Calculated properties

formula  theory  work of separation (WoS) [J/m2]  shortest nearest-neighbor distance across the interface [angstrom]  dipole potential step across the interface [eV]
film of rhombohedral RbErS<sub>2</sub>(10-14) on tetragonal BaTiO<sub>3</sub>(210)  r2SCAN+rVV10  1.47  2.23  -0.243
film of tetragonal HfO<sub>2</sub>(001) on tetragonal BaSe<sub>3</sub>(001)  r2SCAN+rVV10  0.589  2.51  0.0695